Compound; Space group; System; Method; Mean ¹⁷O NMR shielding constant [ppm]; Site-to-site variation in ¹⁷O isotropic magnetic shielding [ppm]
Mg4ZnO5; C2/m; element: O; r2SCAN-L; 212; 26